Computed values

r2SCAN+rVV10 predicts that a stack of 6 WSe2 monolayers in AbA BcB CaC BcB AbA BcB order (stacking listed bottom to top, anions in uppercase) (remark: not checked against measurements) has a mean electrostatic potential at layer 2's atoms minus layer 1's (from the bottom) of -41.3 mV, an electron transfer upward from layer 1 to layer 2 of 1.38 ×10¹² cm⁻², a mean electrostatic potential at layer 3's atoms minus layer 2's (from the bottom) of -47.9 mV, an electron transfer upward from layer 2 to layer 3 of 1.47 ×10¹² cm⁻², a mean electrostatic potential at layer 4's atoms minus layer 3's (from the bottom) of 47.9 mV and an electron transfer upward from layer 3 to layer 4 of -1.47 ×10¹² cm⁻².

rev-vdW-DF2 predicts that the reaction SiCl4* → SiCl3* + Cl* on Ni(111) (remark: this method missed its lab check) has an activation barrier from the adsorbed reactant of 0.35 eV and an energy of the transition state relative to the gas-phase reactant of -0.09 eV.

HSE06 predicts that Fe on Ga's site with added H near the interface of Si3N4 on the polar faces of GaN (Si3N4/GaN interface 1, gallium-polar (0001) orientation of the GaN, 3.2 Å into the GaN) (remark: one site in one model; its depth differs with its charge; not checked against measurements) has a binding energy (positive if bound) relative to a free H atom (charge 0 before and after) of 2.45 eV, a binding energy (positive if bound) relative to a free H atom (charge -1 before and after) of 1.03 eV, a binding energy (positive if bound) relative to a free H atom (Fermi level at mid-gap of GaN) of 2.45 eV and a binding energy (positive if bound) relative to a free H atom (Fermi level at the CBM of GaN) of 1.69 eV.

ωB97M-V//ωB97X-D3(BJ) predicts that the vapor-phase ligand metathesis of GeH3CH2CH3 with Zn(C2H5)2 giving GeH2(CH2CH3)2 and ZnH(C2H5) has a Eckart tunneling factor at the highest transition state (100 °C) of 1, a Eckart tunneling factor at the highest transition state (200 °C) of 1, a Eckart tunneling factor at the highest transition state (300 °C) of 1 and a Eckart tunneling factor at the highest transition state (400 °C) of 1.

r2SCAN gives a Zn atom (bonded to 5 O at 1.94 to 2.35 Å) in amorphous In-Ga-Zn oxide (In:Ga:Zn = 1:3:2) (defect-free, quenched sample 6) (remark: such values missed their lab check; a learned potential made the glass) a quadrupole coupling C_Q of ⁶⁷Zn of -9.0 MHz and a field-gradient asymmetry η of 0.36.

r2SCAN gives O-substituted GaP (F-43m, 1.56% O occupancy on the P site, 3.9×10²⁰ cm⁻³) (periodic dopants in charge state q = 0, undoped lattice parameters from r2SCAN, w/o SOC) (remark: not checked against measurements) a band velocity relative to the undoped band's (corrected for the array's band folding, conduction band, at the level that one electron per dopant would reach) of 0.95, a spectral weight kept by the unfolded band (conduction band, at the level that one electron per dopant would reach) of 95 %, a share of the band on O (conduction band, at the level that one electron per dopant would reach) of 0.3 % and a share of the band on the replaced atom before doping (conduction band, at the level that one electron per dopant would reach) of 0.6 %.

PBEsol at r2SCAN's lattice predicts that a C(Si)-F(C) pair in 4H-SiC (4H polytype, charge +2, Cs symmetry, local vibrational mode: the highest of 3, mostly of atoms other than the defect's C and F, in a phonon gap) (remark: its lab check passed, but had no case like this) has a harmonic wavenumber of 706 cm-1.

r2SCAN gives an In atom (with a share of the trapped electrons; neighbours O at 2.22, 2.26 and 2.29 Å; H at 2.09 Å; nearest metal Zn at 2.74 Å; 2.09 Å from the defect) at an O vacancy holding one H (charge -1; as H on metal; the missing O was bonded to 1 In, 1 Ga and 1 Zn; nearest metals Ga at 1.7 Å, In at 2.2 Å, Zn at 2.4 Å, Zn at 3.1 Å and Zn at 3.2 Å) in amorphous multicomponent oxide with In, Ga and Zn cations in a mole ratio of 1:1:2 (remark: such values missed their lab check, which had only other elements; a learned potential made the glass; it may ionize in a larger cell; metals trap two of the electrons, and in HSE06 such forms are almost never as stable as charge +1; the sign means little, as η is near 1) a quadrupole coupling C_Q of ¹¹⁵In of -209 MHz and a field-gradient asymmetry η of 0.91.

r2SCAN+rVV10 predicts that SiMe3Cl adsorbed on hydroxylated monoclinic ZrO2(001), with 7.5 bridging OH per nm² (associative (non-dissociative) adsorption at 0.93 nm⁻²) (remark: at best metastable, as a reacted form is lower in r2SCAN+rVV10) has a net Bader charge on the adsorbate of 0.02 e and a vacuum level shift on adsorption of -0.70 eV.

B2GP-PLYP-D3(BJ)//ωB97X-D3(BJ) gives gaseous Mo(C4H6) (name: (butadiene)molybdenum) (remark: not checked against measurements; a ground state's spin is unsure; this method's vertical and adiabatic electronic energies are in an impossible order, so at least one is poor) a vertical electron affinity of 0.59 eV and an adiabatic electron affinity of 0.45 eV.

TASK gives an O vacancy with added NH near the interface of amorphous HfO2 on amorphous In2O3 (5.4 Å into the amorphous HfO2 from interface 1) (remark: one site in one model; a metastable level in HSE06; the passivant doesn't stay bonded at the defect; the defect moves or rebonds away from this site; a nearby site is lower; a lower state of another sort isn't counted; includes a wider rearrangement of the stack; the same calculation in HSE06 missed its lab check) a transition level above valence band of amorphous In2O3 (+2/+1) of 0.64 eV.

LC-ωPBE-D3(BJ)/SMD//B3LYP-D4 predicts that the aqueous-phase hydrolysis of the Mo-O linkage by H3O⁺ in the MoO2(OH)-OMoO2OH cluster representing MoO3 (1 extra explicit H2O, etchant concentration 1 mol/L, hydrolytic mechanism) (remark: this method missed its lab check; in ωB97M-V/SMD it lies below a neighboring minimum, so is no barrier from that side; includes the metal's uptake of water; the metal may hold too few waters; with so few waters the separated reactants lie too high, so the etchant seems too reactive; forms with a further bridge, which can be much lower, were left out) has a Gibbs energy of the transition state relative to the separated reactants (Mo-O breaks and H transfer, 25 °C) of 52.9 kJ/mol.